AgPt in P4/nmm by DFT-PBEsol (remark: without LO-TO splitting) -> maximum zone-center phonon frequency (no LO-TO splitting) 189 cm^-1